[GGA-PBEsol] Ni2Cu2InSn (P-6m2): lowest optical phonon frequency at Γ (imaginary shown as negative) = 31.41 cm^-1